## near-interfacial H_i defect in an a-SiO2/a-InGaZnO4 stack, 4.1 Å into the amorphous SiO2 from interface 2, bonded to 1 O at charge +1, bonded to 1 Si at charge -1
TASK results
remark: one site in one model; shallow levels aren't counted
q for E_VBM ≤ EF ≤ E_CBM in a-InGaZnO4: 1 e

## MoSi2 (I4/mmm), free-standing 1.65 nm diameter [100] nanowire, 51 atoms per repeat, as Mo17Si34
RPBE on rescaled r2SCAN geometries results
remark: this method missed its lab check on elements' work functions
work function: 4.39 eV